DFT results

Q: What does transition-state theory on rev-vdW-DF2//r2SCAN+rVV10 give for the reaction O-Fe(C5H5)* + H2O → O-Fe(OH)* + CpH (co-reactant's ligand exchange; following O-H* + FeCp2 → O-Fe(C5H5)* + CpH; the grafted Fe is bonded to one O and one OH of the surface) on α-cristobalite SiO2(101) terminated by 4.9 non-geminal single silanol groups per nm² (1.63 nm² cell) (remark: r2SCAN+rVV10 missed its lab check on barriers; the products lie above the transition state)?
A: The log10 k_int (k_int in s⁻¹, from an intermediate) at 300 °C is 7.0 and the log10 k_int (k_int in s⁻¹, from an intermediate) at 400 °C is 7.8.